Calculated properties

bare (0001)-oriented ruthenium surface, C atom (bonded to H, O and 2 C) of intact adsorbed iPrOH, at a coverage of 0.99/nm² | RPBE ΔSCF on r2SCAN+rVV10 geometries | Fermi-referenced C 1s XPS binding energy calibrated to a single measured peak 286.23 eV
e + RhF(CO)3 → F + Rh(CO)3+ + 2e (dissociative ionization, gas phase) | B2GP-PLYP-D3(BJ)//ωB97X-D3(BJ) (remark: not checked against measurements) | thermochemical threshold at 0 K 11.81 eV
a-In-Zn-O (cation ratio In:Zn = 1:5), Zn atom (bonded to 4 O; 3.07 Å from the defect) at an O vacancy holding two H (charge 0; as two H on metals; the missing O was bonded to 1 In and 3 Zn; nearest metals Zn at 2.0 Å, Zn at 2.1 Å, In at 2.4 Å, Zn at 2.6 Å and Zn at 2.6 Å) | HSE06 on r2SCAN geometries (remark: such values missed their lab check; a learned potential made the glass) | ⁶⁷Zn quadrupole coupling constant (C_Q) 20.6 MHz
amorphous InGaZnO_x (In/Ga/Zn molar ratio 10/1/1), In atom (bonded to 5 O and 1 H; to 5 O without the defect; 2.12 Å from the defect) at interstitial H (charge -1; as H on metal; nearest metals In at 1.8 Å, In at 2.1 Å, In at 2.8 Å, In at 2.8 Å and In at 2.8 Å) | HSE06 on r2SCAN geometries (remark: such values missed their lab check, which had only other elements; a learned potential made the glass; usually not the lowest form at this charge; the sign means little, as η is near 1) | ¹¹⁵In NMR quadrupolar coupling parameter C_Q -184 MHz
an N vacancy near the interface of Si4O5N2 on Si(001), 1.9 Å into the amorphous Si4O5N2 from interface 2, at a site bonded to 3 Si | hybrid DFT (HSE06) (remark: one site in one model) | spin-only total magnetic moment of the supercell, charge state 0 1 μ_B | shortest Si–Si internuclear distance across the vacancy with defect charge q = 0 2.39 Å | Hirshfeld spin on the main spin-bearing atom, Si, q = 0 0.22 μ_B
near-interface Si dangling bond with two O and one Si back-bonds at SiO2 on Si(111), 1.4 Å into the amorphous SiO2 from interface 1, total charge 0, reaction: Si• + H2 → Si-H + H | RPBE (remark: one path at one site in one model; the released atom ends up bonded, not free; an end point may not be fully relaxed; more than one step, with one saddle converged; the same calculation in HSE06 missed its lab check) | ETS relative to neutral DB + H2(g) 0.83 eV
exchange reaction MoOF4(g) + AlH3(g) → MoH(O)F3(g) + AlH2F(g) | transition-state theory with Eckart tunneling on ωB97M-V//ωB97X-D3(BJ) (remark: not checked against measurements; in ωB97M-V at 300 °C it's limited by collisions, so only an upper bound; overstated, as the saddle lies below the reactants; the pair may be trapped as a complex) | log10 of the bimolecular rate constant in cm³/(molecule·s) at 100 °C (high-pressure limit) -9.4 | log10 of the bimolecular rate constant in cm³/(molecule·s) at 200 °C (high-pressure limit) -9.3 | log10 of the bimolecular rate constant in cm³/(molecule·s) at 300 °C (high-pressure limit) -9.3 | log10 of the bimolecular rate constant in cm³/(molecule·s) at 400 °C (high-pressure limit) -9.2
the gas-phase dissociative electron attachment e⁻ + CoCp(C2H4)2 → Co(C2H4)2 + Cp⁻ | B2GP-PLYP-D3(BJ)//ωB97X-D3(BJ) (remark: not checked against measurements; the double hybrid and the other functionals disagree) | thermochemical threshold at 0 K 2.94 eV
HCl adsorbed on clean Ge(100)-p(2×2) with tilted dimers, 4.7 molecules nm⁻², removal of one surface atom as GeCl4(g), 1.28 nm² supercell | HSE06//r2SCAN+rVV10 (remark: not checked against measurements; a rebuilt layer, which a real surface needn't reach; an upper bound) | ΔE_removal at the most favorable site found, with any ligands drawn from the surface 2.90 eV
polar Pca2₁ phase of ZrO2 with 3.12 cat.% Sc and F on 1.56% of anion sites, mechanically free, single Zr31ScO63F SQS, monodomain, long axis as 1, polarization as 3, sign of P taken from the fluorite reference | DFT-LDA (remark: not checked against measurements) | piezoelectric tensor component d33 -3.3 pm/V | piezoelectric tensor component d31 -0.7 pm/V | piezoelectric tensor component d32 -2.9 pm/V | piezoelectric tensor component d15 -2.1 pm/V | piezoelectric tensor component d24 8.6 pm/V | piezoelectric strain coefficient d33,f of a laterally clamped film, along c -4.54 pm/V
freestanding (100)-oriented HfO2 thin film 2 cation layers thick, cut from the ferroelectric orthorhombic Pca2_1 phase, polar axis: c, adsorbed H2O: 2 per face, cell area: 25 Å² | HSE06 on r2SCAN+rVV10 geometries (remark: the same calculation in r2SCAN+rVV10 missed its lab check; rough, as the bare film leaves this phase) | reaction energy per H2O taken up by the bare film (negative if exothermic) -1.007 eV
gaseous IrF3(OH)⁻, anion of: trifluoro(hydroxo)iridium | ωB97M-V//ωB97X-D3(BJ) | spin degeneracy of the electronic ground state 3
indium phosphide, In-site Ir (Ir(In)), total spin moment of 1 μB in the +1 charge state and 2 μB in the 0 charge state | hybrid DFT (HSE06) (remark: the spin is unsure) | total mass-weighted distortion ΔQ (+1/0) 2.62 amu^½ Å | maximum atomic displacement between charge states +1 and 0 0.12 Å
lithium–lead neutral-atom pair in isolation, most stable electronic state found, E = 0 for the dissociated atoms | scalar-relativistic MP2 (remark: not checked against measurements; lacks spin-orbit coupling, which matters here) | interatomic potential energy U(r) at r = 0.7 Å 157.7 eV | interatomic potential energy U(r) at r = 0.8 Å 100.1 eV | interatomic potential energy U(r) at r = 0.9 Å 64.31 eV | interatomic potential energy U(r) at r = 1 Å 42.06 eV | interatomic potential energy U(r) at r = 1.1 Å 28.07 eV | interatomic potential energy U(r) at r = 1.2 Å 19.06 eV
zinc-blende InAs (space group F-43m), Hf on In's site | HSE06 + a hydrogenic model with r2SCAN's band mass (remark: spin-orbit coupling matters here, and is left out; less sure for a partly filled d or f shell; this method missed its lab check) | ε(+/0) − Ev 0.43 eV | Ec − ε(+/0) 0.00 eV
NH(ads) on HfN(100) with Hf/N termination | RPBE//rev-vdW-DF2 (remark: the same calculation in rev-vdW-DF2 missed its lab check; the program warned about an electronic state) | energy of formation from NH3(g) and H2(g) 0.00 eV
bixbyite indium oxide (space group No. 206), Mg–F defect pair (Mg(In)–F(O)), charge +1, spin 1/2, on the In site with 6 O at a mean 2.18 Å, about C1 symmetry, nucleus: F with 1 Mg at 2.14 Å and 3 In at 2.23 to 2.42 Å, part of the defect, 3.02 Å from the atom with the most spin | hybrid DFT (HSE06) (remark: in a test radical the isotropic part was over 25% off the all-electron value) | isotropic ¹⁹F hyperfine coupling constant -3.84 MHz | ¹⁹F axial hyperfine parameter (A∥ − a_iso)/2 5.31 MHz
an isolated pair of neutral C and Ga atoms, lowest electronic state found, positive if the Ga end is positive | scalar-relativistic r2SCAN | dipole at 1.5 Å internuclear separation 0.88 D | dipole at 1.6 Å internuclear separation 1.00 D
the reaction CH3CH2CHC* → CH3CHCHC* + H* on Ni(111) | optB88-vdW//rev-vdW-DF2 (remark: not checked against measurements) | reaction energy with each species adsorbed separately 0.16 eV
monoclinic gallium oxide, Ga-site Na (Na(Ga)), lowest-energy configuration for each charge state | hybrid DFT (HSE06) (remark: the supercell may bias an open shell's anisotropy; not checked against measurements) | ∂E^f/∂ε_biax, (001) plane, tensile ε > 0, q = -1, EF = VBM -162 meV/% | strain coefficient of the formation energy for uniaxial stress along [100], tension positive, charge state q = -1, EF = VBM -38 meV/%
a-In-Ga-O (cation ratio In:Ga = 3:1), In atom (bonded to 6 O at 2.05 to 2.44 Å), quenched structure 1, no defects | HSE06 on r2SCAN geometries (remark: such values missed their lab check, which had only other elements; a learned potential made the glass) | ¹¹⁵In NMR quadrupolar coupling parameter C_Q -308 MHz
a-In-Ga-O (cation ratio In:Ga = 1:5), In atom (neighbours O at 2.08, 2.10, 2.27 and 2.46 Å; H at 2.19 Å; nearest metal Ga at 2.67 Å; 1.89 Å from the defect) at an O vacancy holding one H (charge 0; as H on metal; the missing O was bonded to 1 In and 2 Ga; nearest metals In at 1.9 Å, Ga at 2.0 Å, Ga at 2.3 Å, Ga at 3.2 Å and Ga at 3.6 Å) | DFT (r2SCAN) (remark: a learned potential made the glass; this form is never the stable one in HSE06) | integrated s spin density within the atom's PAW sphere 0.080 electrons | α minus β p-electron population in the atom's PAW sphere 0.063 electrons | d component of the site-projected spin magnetisation (PAW sphere) 0.012 electrons
the gas-phase silylation AlH(CH3)2 + SiH4 → AlH(SiH3)(CH3) + CH4 | ωB97M-V//ωB97X-D3(BJ) (remark: not checked against measurements) | enthalpy of reaction at 298 K 4.9 kJ/mol | free enthalpy of reaction ΔrG at 100 °C and 1 bar 1.6 kJ/mol | free enthalpy of reaction ΔrG at 200 °C and 1 bar 0.8 kJ/mol | free enthalpy of reaction ΔrG at 300 °C and 1 bar -0.1 kJ/mol | free enthalpy of reaction ΔrG at 400 °C and 1 bar -0.8 kJ/mol
P42/nmc Hf0.5Zr0.5O2 containing 6.25 cation% Ge and non-compensating O vacancies on 1.56% of the O sublattice, fully relaxed, single Hf15Zr15Ge2O63 SQS | r2SCAN+rVV10 (remark: the tetragonal cell is distorted, and is tetragonal only on average) | theoretical density 8.102 g cm⁻³ | effective polar phonon frequency ω_eff 213 1/cm